Calculated properties

At the r2SCAN+rVV10 level, ordered TbSI<sub>0.5</sub>Br<sub>0.5</sub> (Pmm2) shows a formation energy of -2.19 eV/atom.
At the r2SCAN level, Zn2SeS (P3m1) shows a formation energy of -0.90 eV/atom.
According to r2SCAN+rVV10, Nb<sub>3</sub>PoI<sub>7</sub> (P3m1) has a formation energy of -0.62 eV/atom.
At the r2SCAN+rVV10 level, C<sub>10</sub>Cl<sub>8</sub> (P2<sub>1</sub>/c) shows a formation energy of -0.05 eV/atom.
At the r2SCAN+rVV10 level, a randomly mixed alloy of Cd<sub>x</sub>Zn<sub>1−x</sub>Se (x = 0.25) (P6<sub>3</sub>mc) shows a formation energy of -0.79 eV/atom.
At the r2SCAN+rVV10 level, PaCoTe<sub>2</sub> (R3m) shows a formation energy of -0.63 eV/atom.
According to r2SCAN, a randomly mixed alloy of CuAl(S<sub>1−x</sub>Se<sub>x</sub>)<sub>2</sub> (x = 0.75) (I-42d) has a formation energy of -0.80 eV/atom.
According to r2SCAN, NbCuO<sub>3</sub> (C2/m) has a formation energy of -2.14 eV/atom.
According to r2SCAN, a randomly mixed alloy of LaTi<sub>0.5</sub>Cr<sub>1.5</sub>Al<sub>20</sub> (Fd-3m) has a formation energy of -0.17 eV/atom.
At the r2SCAN+U level, MoYBa<sub>2</sub>O<sub>6</sub> (P-1) shows a formation energy of -3.09 eV/atom.
At the r2SCAN level, a randomly mixed alloy of Y<sub>3.833</sub>In<sub>2.167</sub>WO<sub>12</sub> (R-3) shows a formation energy of -3.01 eV/atom.
At the r2SCAN level, a random alloy of BeTe0.754Se0.246 (F-43m) shows a formation energy of -0.56 eV/atom.